Calculated properties

* ZnGa8Al2 (P4/mmm): mBEEF electronic DOS in a window of about ±0.4 eV centered on the Fermi energy 0.364 states/eV per atom
* Ti5P3 (P63/mcm): r2SCAN+SOC electronic DOS in a window of about ±0.4 eV centered on the Fermi energy 0.795 states/eV per atom
* Pd5Ag4 (I4/mmm), neutral silver antisite on the palladium site (next to 6 Ag and 6 Pd), 27-site supercell: r2SCAN+rVV10 electronic DOS in a window of about ±0.4 eV centered on the Fermi energy 0.548 states/eV per atom
* AuCu7Sn8 (P-3m1), neutral tin vacancy (site 3 of 4), 48-site supercell: r2SCAN+D3(BJ)-ATM+SOC electronic DOS in a window of about ±0.4 eV centered on the Fermi energy 0.326 states/eV per atom
* Au7Ag2 (P-31m), neutral gold vacancy (next to 2 Ag and 10 Au), 27-site supercell: HISS (remark: doubtful) electronic DOS in a window of about ±0.4 eV centered on the Fermi energy 0.278 states/eV per atom
* CuIn2Sn2 (C2/c): DFT-PBEsol electronic DOS in a window of about ±0.4 eV centered on the Fermi energy 0.427 states/eV per atom
* Zr2Rh2In (P4/mbm), neutral Rh-on-In antisite, 30-atom cell: DFT-r2SCAN electronic DOS in a window of about ±0.4 eV centered on the Fermi energy 0.637 states/eV per atom
* cubic dititanium carbide, arsenic at the titanium position, 1 in every 32 substituted: mBEEF electronic DOS in a window of about ±0.4 eV centered on the Fermi energy 0.560 states/eV per atom
* rock-salt InAs (Fm-3m), Pb substituting for In, 1 in 16: DFT-r2SCAN electronic DOS in a window of about ±0.4 eV centered on the Fermi energy 0.516 states/eV per atom
* Sr3Ni4Sb4 (I-42m): r2SCAN+rVV10 electronic DOS in a window of about ±0.4 eV centered on the Fermi energy 0.615 states/eV per atom
* CoSi4 (P3121), Ni substituting for Co, 1 in 6: DFT-HSE06 electronic DOS in a window of about ±0.4 eV centered on the Fermi energy 0.175 states/eV per atom
* NbRh (Pmma): DFT-r2SCAN electronic DOS in a window of about ±0.4 eV centered on the Fermi energy 0.846 states/eV per atom
* ZrTi3Ge2 (I4mm), neutral interstitial nitrogen atom, 30-site supercell: DFT-r2SCAN electronic DOS in a window of about ±0.4 eV centered on the Fermi energy 0.849 states/eV per atom
* Ba3FeN3 (P6_3/m), oxygen at the nitrogen position, 1 in every 12 substituted: DFT-r2SCAN electronic DOS in a window of about ±0.4 eV centered on the Fermi energy 0.285 states/eV per atom, spin polarisation near the Fermi level 8.56 %, cell spin magnetic moment 0.957 μB, largest local magnetic moment (spin contribution) 2.379 μB
* TaIrSi (Pnma), silver at the tantalum position, 12.5% Ag doping: DFT-PBEsol electronic DOS in a window of about ±0.4 eV centered on the Fermi energy 0.414 states/eV per atom
* C15 TaCo2 (Fd-3m), titanium at the cobalt position, 25% Ti doping: DFT-PBEsol electronic DOS in a window of about ±0.4 eV centered on the Fermi energy 1.155 states/eV per atom, cell spin magnetic moment 0.001 μB, largest local magnetic moment (spin contribution) 0.000 μB
* Ti2Ru3Ga (P4/mmm), neutral titanium vacancy, 24-site supercell: BEEF-vdW electronic DOS in a window of about ±0.4 eV centered on the Fermi energy 0.679 states/eV per atom
* NiAs-type titanium monoselenide, germanium at the titanium position, 1 in every 18 substituted: DFT-HSE06 electronic DOS in a window of about ±0.4 eV centered on the Fermi energy 0.485 states/eV per atom
* AgAuSn (F-43m), neutral gold vacancy, 24-site supercell: MS-B86bl electronic DOS in a window of about ±0.4 eV centered on the Fermi energy 0.380 states/eV per atom
* BaCaCoN2 (C2/m): DFT-r2SCAN electronic DOS in a window of about ±0.4 eV centered on the Fermi energy 0.421 states/eV per atom, spin polarisation near the Fermi level -48.11 %, largest local magnetic moment (spin contribution) 1.568 μB
* Au2Ag7InSn2 (Amm2), neutral silver vacancy (next to 8 Ag and 4 Au), 36-site supercell: vdW-DF3-opt1 (remark: doubtful) electronic DOS in a window of about ±0.4 eV centered on the Fermi energy 0.301 states/eV per atom
* Ir4Cu3Ni (Fmm2): DFT (LDA) electronic DOS in a window of about ±0.4 eV centered on the Fermi energy 1.023 states/eV per atom
* ScCu5Sn2 (P4/mmm), hafnium at the scandium position, 1 in every 4 substituted: DFT-r2SCAN electronic DOS in a window of about ±0.4 eV centered on the Fermi energy 0.300 states/eV per atom
* CaPd6Bi (P4/mmm), strontium at the calcium position, 1 in every 4 substituted: MS-B86bl electronic DOS in a window of about ±0.4 eV centered on the Fermi energy 0.566 states/eV per atom
* SrRuIrSi2 (I-4m2), Mo substituting for Ru, 1 in 5: DFT-HSE06 electronic DOS in a window of about ±0.4 eV centered on the Fermi energy 0.303 states/eV per atom
* Ag15InSn4 (P4/mmm): r2SCAN+SOC (remark: doubtful) electronic DOS in a window of about ±0.4 eV centered on the Fermi energy 0.320 states/eV per atom
* Ga4N3As (Cm), magnesium at the gallium position (next to 3 N), 1 in every 16 substituted: DFT-PBEsol electronic DOS in a window of about ±0.4 eV centered on the Fermi energy 0.063 states/eV per atom
* VMnGaC (P-3m1): DFT-PBEsol electronic DOS in a window of about ±0.4 eV centered on the Fermi energy 0.589 states/eV per atom, spin polarisation near the Fermi level -2.28 %, largest local magnetic moment (spin contribution) 2.035 μB
* Sc7CBr12 (R3), chlorine at the bromine position (site 3 of 4), 1 in every 24 substituted: DFT-HSE06 (remark: doubtful: the cells may differ in a second way, such as a distortion that only some of them made, so their differences needn't come from the stated change) electronic DOS in a window of about ±0.4 eV centered on the Fermi energy 0.250 states/eV per atom
* TiNbMo2 (F-43m): MS-B86bl electronic DOS in a window of about ±0.4 eV centered on the Fermi energy 1.116 states/eV per atom
* MoIr2Co (Cmcm), nickel at the cobalt position, 1 in every 8 substituted: DFT-r2SCAN electronic DOS in a window of about ±0.4 eV centered on the Fermi energy 0.829 states/eV per atom
* ZrTiSe4 (P2/m): vdW-DF-C09 electronic DOS in a window of about ±0.4 eV centered on the Fermi energy 0.266 states/eV per atom